Calculated properties

Calculations on CuCdZnTe$_3$(601) [C2/m] with r2SCAN+rVV10 (remark: perhaps lowered by a distortion) yield a surface formation energy of 0.35 J/m2. Calculations on Cs2Ta2Te3Se3 [P3m1] with r2SCAN+rVV10 yield a formation energy of -0.94 eV atom⁻¹.